With WC, we obtain for Sc3InN4 in Pm-3m (remark: doubtful: it includes the strain energy of another functional's geometry) an energy relative to the composition-weighted average of ScN and InN in their Fm-3m forms of 61.73 meV atom⁻¹.